Calculated properties

Calculations on SnCdCs2TeSe3 (Cm, No. 8) with r2SCAN yield an energy of formation of -0.96 eV per atom. Calculations on Hf4Ru3Zn (P4/mmm) with PBEsol yield an elastic constant C33 of 270.8 GPa, an elastic constant C44 of 85.33 GPa, a Poisson's ratio (Hill average) of 0.290, a longitudinal speed of sound in a polycrystal of 4.750 km/s, a transverse speed of sound in a polycrystal of 2.582 km/s and an elastic Debye temperature of 335.3 K. Calculations on K2SiAsP (Ima2, No. 46) with LAK yield a mean electron mass of 0.75 electron masses. With PET-OMat-S (machine-learned potential), we obtain for ZnPbSe2 (P4/mmm, No. 123) a bulk modulus of 50 GPa.